Computed values

compound, space group, case, functional, remark, formation energy [eV atom⁻¹], measured
LaPt4Au8, I4/mmm, -, r2SCAN+SOC, -, -0.3, -
Ca3Zn3Cd, Imm2, -, optB88-vdW, -, -0.3, -
MgMnF4, C2/c, -, r2SCAN+rVV10, doubtful: it includes the strain energy of another functional's geometry, -3.4, -
Zr3Co3Zn2Hg, Amm2, -, r²SCAN, doubtful, -0.2, -
La4NiPdN4, Cmmm, -, GGA-PBEsol, -, -1.2, -
FeCoNi3, Cm, -, RPA@PBEsol, doubtful: it includes the strain energy of another functional's geometry, -0.1, -
Cu2VS4, P-42m, -, r2SCAN+D3(BJ), -, -0.6, -
Cd2Zn4SSe5, Cm, -, PET-OMat-S (machine-learned potential), -, -0.7, -
Cu2O, Cmcm, -, GGA-PBEsol, -, -0.3, Cu2O (Pn-3m): formation enthalpy = -170 kJ/mol (298 K)
Ba4Sn11Ge, Imm2, -, r2SCAN+SOC, doubtful: it includes the strain energy of another functional's geometry, -0.5, -
ZrSnS4, Cm, "sheet, 1-layer slab", r2SCAN+D3(BJ), -, -1.1, -
coesite (SiO2), -, -, vdW-DF2, doubtful: it includes the strain energy of another functional's geometry, -2.9, formation enthalpy = -906 kJ/mol (coesite)